First-principles data

A neutral As-on-Se antisite in a sheet of AsSeCl (cell size N_atoms = 36) was studied in DFT (LDA), where its calculated maximum gap around the Fermi energy equals 1.053 eV and its calculated energy gap between occupied and unoccupied states equals 0.000 eV.
A Rb dopant on a K site in Sr₂NaKCl₆ (R3) (1/4 substitution) was studied in DFT-HSE06, where its calculated maximum gap around the Fermi energy equals 6.662 eV and its calculated energy gap between occupied and unoccupied states equals 6.662 eV.
Within DFT-HSE06, a neutral Cd self-interstitial in Hg₂Cd₃Te₅ (Cm) (cell size N_atoms = 30) is found to have a calculated maximum gap around the Fermi energy of 0.680 eV and a calculated energy gap between occupied and unoccupied states of 0.680 eV.
Within DFT-HSE06, a neutral missing Na atom in Na₂CsAs (Pmmn) (cell size N_atoms = 32) is found to have a calculated maximum gap around the Fermi energy of 0.728 eV and a calculated energy gap between occupied and unoccupied states of 0.000 eV.
A K dopant on a Cs site in Cu₂Rb₃CsP₂ (Pm) (1/4 substitution) was studied in DFT-HSE06, where its calculated maximum gap around the Fermi energy equals 1.778 eV and its calculated energy gap between occupied and unoccupied states equals 1.778 eV.
Within DFT-HSE06, a 2D slab of NiPt₃O₈ is found to have a calculated maximum gap around the Fermi energy of 2.341 eV and a calculated energy gap between occupied and unoccupied states of 2.341 eV.
Within DFT-PBEsol, Ga₁₀Zn₂In₃P₁₅ (P1) (far configuration) is found to have a calculated maximum gap around the Fermi energy of 1.470 eV and a calculated energy gap between occupied and unoccupied states of 0.000 eV.
Within DSH, CdKN₃O₆ (R3) is found to have a calculated maximum gap around the Fermi energy of 7.018 eV and a calculated energy gap between occupied and unoccupied states of 7.018 eV.